Computed values

crystal & case & functional & remark & ²H QCC (C_Q) [MHz] & EFG tensor asymmetry \\
\hline
amorphous mixed oxide of indium, gallium and zinc in the atomic proportions 2:3:1 & H atom (neighbours Ga at 1.62 Å (which has 3 O), In at 2.42 Å (5 O); nearest O at 2.85 and 2.86 Å) at an O vacancy holding one H (charge +1; as H on metal; the missing O was bonded to 2 In and 2 Ga; nearest metals Ga at 1.9 Å, In at 2.3 Å, Ga at 2.5 Å, In at 2.8 Å and Ga at 3.6 Å) & LAK on r2SCAN geometries & such values missed their lab check, which had only other elements; a learned potential made the glass & 0.069 & 0.04 \\
amorphous mixed oxide of indium, gallium and zinc in the atomic proportions 1:4:1 & H atom (of a hydroxyl; nearest O at 0.981 and 1.96 Å; its O has Ga at 1.84 Å (which has 4 O), Zn at 2.05 Å (4 O)) at interstitial H (charge +1; as a hydroxyl; nearest metals Ga at 2.4 Å, Zn at 2.5 Å, Ga at 3.1 Å, Ga at 3.2 Å and Ga at 3.3 Å) & HSE06 on r2SCAN geometries & such values missed their lab check, which had only other elements; a learned potential made the glass; includes a lasting rearrangement of the glass & 0.247 & 0.10 \\